Simulation summary

Formula	Symmetry	Theory	Hull distance [meV per atom]	Volumetric mass density [g/cm^3]
Co1 Mg1 O6 Sr3	C2/c	r2SCAN+U	0.0	5.20